formula & symmetry & system & functional & remark & result \\
\hline
SnF4(001) & - & reaction Sn* + 4 F* + 2 SiI4(g) → Sn vacancy + SnF2I2(g) + 2 SiFI3(g) at a top Sn atom (originally bonded to 6 F), 1.65 nm² cell & r2SCAN+rVV10 & this method missed its lab check on which materials etch & energy change of the overall reaction per etched atom 2.03 eV \\
ordered Mg0.25Zn0.75Se & #215 & Na_i, atomically ordered alloy & HSE & a lower state may be missing; this method missed its lab check & highest thermodynamically stable charge state 1 e; lowest value of q among the stable charge states 0.00 e \\
wurtzite-phase GaN(0001) capacitor with IrO2-terminated SrIrO3(001) top and bottom electrodes shorted together & - & 8 cation planes thick, cubic perovskite SrIrO3 strained to fit the film, single domain, at the interface that the polarization points away from & r2SCAN+rVV10 & not checked against measurements; an electrode reconstructed; an interface reacted & areal density of contacts between nitrogen in the film and iridium in the electrode 7.6 per nm²; min. contact length (film N to electrode Ir) 1.98 angstrom; average N–Ir contact length (N in the film, Ir in the electrode) 2.07 angstrom; areal density of contacts between gallium in the film and iridium in the electrode 7.6 per nm²; min. contact length (film Ga to electrode Ir) 2.91 angstrom; average Ga–Ir contact length (Ga in the film, Ir in the electrode) 3.04 angstrom \\
rutile TiO2 & - & Ta_Ti, spin-polarized, total moment 0 μB at charge state +1 and 1 μB at charge state 0 & HISS & depends on the cell's size & configuration coordinate displacement ΔQ for the +1/0 transition 1.31 amu^½ Å; max. atomic displacement, +1/0 0.11 angstrom \\
amorphous indium gallium zinc oxide with an atomic ratio of In:Ga:Zn = 1:3:6 & - & O atom (bonded to 1 Ga and 3 Zn; 3.04 Å from the defect) at interstitial H (charge -1; as a hydroxyl; nearest metals Zn at 2.5 Å, Ga at 2.5 Å, Zn at 2.5 Å, Ga at 2.7 Å and Zn at 3.0 Å) & r²SCAN & not checked against measurements; a learned potential made the glass; metals trap two of the electrons, and in HSE06 such forms are almost never as stable as charge +1; includes a lasting rearrangement of the glass; without the cell's charged background, about 0.2 eV higher per unit of positive charge; with the core hole its sign may differ & initial-state O 1s core-level shift (CLS) from the mean O binding energy in the defect-free film 0.57 eV; initial-state O 1s core-level binding energy shift relative to the same atom in the defect-free structure 0.07 eV \\
HfO2 (amorphous, 6.7 surface F per nm²) & - & surface Hf atom (bonded to 4 O and 2 F, and to F of the adsorbate; 3.3 Å below the adsorbate-free surface's top heavy atom) beside intact adsorbed MoF6, 0.84 nm⁻² coverage & HSE06 ΔSCF on r2SCAN+rVV10 geometries & its lab check passed, but had no case like this; one small patch, and a learned potential made the glass; the surface is metastable, as it has a lower form; a bond of the surface opens; less sure for a transition metal in a compound & hafnium 4f7/2 core-electron binding energy shift (ΔCEBE) from the same level in the substrate 0.85 eV \\
reaction Co(EtCp)* → Co* + (EtCp)* on Co/Si-terminated CoSi2(110) & - & - & harmonic transition-state theory on RPBE//rev-vdW-DF2 & - & log10 of the forward rate constant in s⁻¹ at 200 °C 7.3; log10 of the forward rate constant in s⁻¹ at 300 °C 8.3; log10 of the forward rate constant in s⁻¹ at 400 °C 9.1; log10 of the reverse rate constant in s⁻¹ at 300 °C, per site at unit coverages 7.2 \\
a-SiO2 surface at a coverage of 4.1 OH/nm² & - & band of the antisymmetric C-H stretch of CH3 bonded to C (mixed with the antisymmetric C-H stretch of CH3 bonded to N; 3 modes per cell) at the reacting site before the step (O)2Hf(NEtMe)2* + H2O → (O)2Hf(NEtMe)(OH)* + HNEtMe (earlier: Hf(NEtMe)4 binds at O-H and loses NEtMe as HNEtMe, then the grafted group loses NEtMe as HNEtMe to another O-H), cell covering 1.5 square nanometres & rev-vdW-DF2 & not checked against measurements; one small patch, and a learned potential made the glass & IIR per cell (E ⊥ surface) 6.7 km/mol \\
amorphous indium gallium zinc oxide with an atomic ratio of In:Ga:Zn = 1:2:1 & - & Ga atom (bonded to 4 O; 3.00 Å from the defect) at an O vacancy holding two H (charge 0; as two H on metals; the missing O was bonded to 2 Ga and 1 Zn; nearest metals Ga at 1.7 Å, Zn at 2.6 Å, Ga at 2.6 Å, Ga at 3.1 Å and Ga at 3.1 Å) & LAK on r2SCAN geometries & such values missed their lab check; a learned potential made the glass; includes a lasting rearrangement of the glass & C_Q(⁷¹Ga) 7.5 MHz \\
bare rutile GeO2(110) & - & ordered monolayer of the carboxylic acid C7H6O2 (R-COOH → RCOO* + H*, R = phenyl, H* on a surface anion), Γ = 4.2 molecules nm⁻², 3/cell & r2SCAN+rVV10 on rev-vdW-DF2 geometries & not checked against measurements; sensitive to the slab's thickness & energy change per molecule on reaction of the gas with the uncoated surface (negative if energy is released) -2.34 eV \\
gaseous Co(NH2)(iPr-amd) & - & name: amido(N,N'-diisopropylacetamidinato)cobalt & G0W0@ωB97X-D3(BJ)//ωB97X-D3(BJ) & not checked against measurements & electron binding energy of occupied level 31, numbered downward from the highest with degenerate levels taken together 14.2 eV; electron binding energy of occupied level 32, numbered downward from the highest with degenerate levels taken together 14.3 eV; electron binding energy of occupied level 33, numbered downward from the highest with degenerate levels taken together 14.6 eV; electron binding energy of occupied level 34, numbered downward from the highest with degenerate levels taken together 14.7 eV; electron binding energy of occupied level 35, numbered downward from the highest with degenerate levels taken together 15.0 eV; electron binding energy of occupied level 36, numbered downward from the highest with degenerate levels taken together 15.1 eV \\
cleavage of hydrogen from surface-bound CH3CH(CH3)NH2, with CH3CH(CH3)NH and H both staying adsorbed, on NiAl(100) terminated by aluminum & - & - & rev-vdW-DF2 & - & TS N···H distance (bond cleavage) 1.54 angstrom; magnitude of the imaginary frequency at the transition state in the rigid-slab approximation 1244 cm^-1; net Bader charge of the adsorbate at the transition state -0.92 e; E_ZPE(TS) − E_ZPE(IS) -0.24 eV \\
HCO on the (321) surface of molybdenum precovered with 3.0 (CH3)3CN species per nm² & - & 1.67 nm² of surface per periodic cell & rev-vdW-DF2 & this method missed its lab check on clean surfaces; the layer has a lower arrangement that the search missed; the search may have missed a lower arrangement of the layer & formation energy w.r.t. CH4(g) + H2O(g) + H2(g) 0.37 eV \\
thermal ALD of Co on Co(0001) from Co(iPr-amd)2, then O2 & - & doses: 10 Pa for 2 s then 100 Pa for 10 s, with 5 s purges, iPr-amd: N,N'-diisopropylacetamidinate & a mean-field microkinetic model on rev-vdW-DF2 (worse than guessing on published processes) & this model missed its lab check; the growth of metal is probably false, as such processes give oxides; may miss an oxide, with no Hubbard U; the precursor already loosens a ligand as it lands; the model has no sink for the precursor's carbon, so any that stays limits growth; no sign that the precursor is stable; saturation is unsure, as dense layers rebuild the surface; rests on which adsorbates are assumed to crowd each other; the precursor may go on decomposing, so the real window may end far lower; the film may be impure & upper temperature limit of the ALD window (scanned from 50 to 400 °C) 400 °C \\
InGaZnO4 (amorphous, quench rate = 3 K/ps) & - & O atom (bonded to 2 Ga and 1 Zn; 2.92 Å from the defect) at an O vacancy (charge 0; the missing O was bonded to 1 In, 1 Ga and 1 Zn; nearest metals Ga at 1.6 Å, Zn at 1.6 Å, In at 1.9 Å, Ga at 3.5 Å and Ga at 3.6 Å) & HSE06 on r2SCAN geometries & such values missed their lab check; a learned potential made the glass & ¹⁷O quadrupole coupling constant (C_Q) 5.32 MHz \\
cubic Y2O3 & #206 & Ge_Y, charge 0, spin 1/2, on the Y site with 6 O at a mean 2.28 Å, about C3 symmetry, nucleus: Ge with 3 O at 1.89 Å, part of the defect and with the most spin & PBEsol on HSE06 geometries & this charge is never the stable one & nuclear quadrupole coupling constant CQ of ⁷³Ge -2.04 MHz; local spin population from Voronoi analysis 0.413 electrons \\
single P atom adsorbed on W(211) & - & - & GGA-PBEsol & - & adatom–W bond length (shortest) at the most stable site 2.48 angstrom; adatom z coordinate at its ground-state site, with the clean surface's topmost atom at z = 0 1.00 angstrom; Bader partial charge at the energetically preferred site -0.79 e; magnitude of the Hirshfeld atomic spin population N↑ − N↓ of the adatom at the minimum-energy site 0.00 Bohr magnetons \\
interstitial Ge in amorphous Si4O5N2 & - & 0 charge state, average over supercells & r²SCAN & a learned potential made the glass & Ge Bader charge, initial configuration of migration 0.74 e; total spin magnetic moment at the initial NEB endpoint 0.0 Bohr magnetons; first-neighbor distance of Ge at the starting point of the migration path 1.88 angstrom; strain energy of the glass in the initial state of migration 3.16 eV \\
single In atom adsorbed on clean GaN(10-10) & - & - & transition-state theory on rev-vdW-DF2 & the same calculation in r2SCAN+rVV10 missed its lab check on barriers; the prefactor is assumed, and may be tenfold off & adatom hop rate per path along the easy diffusion direction at 25 °C 5.6e+09 s⁻¹; adatom hop rate per path along the easy diffusion direction at 100 °C 2.9e+10 s⁻¹; adatom hop rate per path along the easy diffusion direction at 250 °C 2e+11 s⁻¹; adatom hop rate per path along the easy diffusion direction at 400 °C 6.3e+11 s⁻¹ \\
amorphous indium gallium zinc oxide with an atomic ratio of In:Ga:Zn = 1:4:1 & - & O atom (bonded to 1 In, 1 Ga and 1 Zn; 2.83 Å from the defect) at an O vacancy holding two H (charge 0; as two H on metals; the missing O was bonded to 3 Ga and 1 Zn; nearest metals Ga at 1.7 Å, Ga at 2.0 Å, Ga at 2.4 Å, Zn at 2.7 Å and Ga at 3.5 Å) & LAK on r2SCAN geometries & such values missed their lab check; a learned potential made the glass & ¹⁷O quadrupole coupling constant (C_Q) 4.77 MHz \\
gaseous ScF3 & - & name: scandium trifluoride & binary-encounter-Bethe (BEB) theory on G0W0 levels//ωB97X-D3(BJ) & not checked against measurements & electron-impact TICS at 200 eV 6.31 Å²; electron-impact TICS at 500 eV 4.18 Å²; electron-impact TICS at 1000 eV 2.67 Å² \\
LaCl3(10-10) & - & reaction La(NMe2)* + Cl* + HNMe2(g) → La(NMe2)2* + HCl(g) at a top La atom (originally bonded to 8 Cl), simulation cell with a 1.96 nm² cross-section parallel to the surface & ωB97M-V//r2SCAN+rVV10 & not checked against measurements & ΔE of ligand uptake 1.55 eV \\
adsorbed XeF2 on a bare β-Ga2O3 (010) surface & - & undissociated, 0.73 molecules/nm² & r2SCAN+rVV10 & the surface is metastable, as it has a lower form; at best metastable, as a reacted form is lower in r2SCAN+rVV10 & net QTAIM charge of the adsorbate 0.02 e; VL shift upon adsorption -0.54 eV \\
TiI4 adsorbed on Si(111), with one H on each top Si atom & - & coverage 0.87 per nm², intact & RPBE-D3//r2SCAN+rVV10 & not checked against measurements & adsorption energy (negative if bound) -0.50 eV \\